Simulation summary

crystal	space group	case	theory	remark	result
Ca4Al2Si2O11	C2	calcium vacancy, 2a position (0, 0, 0), optimal growth conditions for forming this defect	r2SCAN with HSE06 band edges	further charges may be stable	formation energy at the VBM for charge state -1 3.37 eV; formation energy at the VBM for charge state -2 5.17 eV
monoclinic aluminum niobate	C2/m	oxygen interstitial	r2SCAN with HSE06 band edges	further charges may be stable	zero-phonon line energy E_ZPL for capture of a hole by the defect with charge -2 2.88 eV; structural relaxation energy after a defect of charge -2 captures a hole 1.29 eV; average vibrational quantum for hole capture by a center of charge -2 49 meV; lower limit on the Huang–Rhys factor for hole capture by a center of charge -2 26.2; ΔE_b (classical, nonradiative hole capture, q = -2) 0.49 eV; peak emission energy E_em for hole capture at charge -2 (if radiative) 1.59 eV
Pd2In	Pnma	(100) surface, ending in Pd over Pd and In	DFT (r2SCAN)	-	shift of the outer Pd atoms toward the vacuum, relative to the slab midplane -0.23 Å
In0.033B0.967P	P63mc	random alloy	DFT (r2SCAN)	-	avg. NN spacing (B–P) 1.98 Å; avg. NN spacing (In–P) 2.34 Å